Simulation summary

compound, symmetry, theory, calculated band gap [eV]
Nb2Mo4IrGa, "Pm, no. 6", HSE06 hybrid DFT, 0.0
Ba2ZnNAs, "P21/m, no. 11", r2SCAN+SOC, 0.9